| compound | space group | case | theory | calculated minimum direct energy gap [eV] |
|---|---|---|---|---|
| Cl6 Mg2 Pb1 | P3̄1m, no. 162 | - | HSE06 hybrid DFT | 5.305 |
| B1 Ga1 Mg1 S1 Se2 Te1 | P1, no. 1 | - | HSE06 hybrid DFT | 2.979 |
| Cd1 Pb4 S5 | Immm, no. 71 | in the unit cell of Pb₄CdSe₅ | HSE06 hybrid DFT | 1.473 |
| minrecordite (CaZnC₂O₆) | - | - | DFT (PBEsol) | 4.993 |